Compound, System, Method, Remark, Energy of the final state with respect to the neutral site plus free H2O [eV]
regular Si-O bond near the SiO2/4H-SiC(11-20) interface, "0.2 Å into the 4H-SiC from interface 1, total charge 0, reaction: Si-O + H2O → Si-OH + H-O", HSE06, one path at one site in one model; may include a change elsewhere in the stack; the products have a lower arrangement; not checked against measurements, 1.93
an O vacancy near the interface of amorphous SiO2 on β-Ga2O3(-201), "5.1 Å into the amorphous SiO2 from interface 1, total charge 0, reaction: Si-Si + H2O → Si-OH + H-Si", RPBE, one path at one site in one model; an end point may not be fully relaxed; the path dips below its end; not checked against measurements, -0.24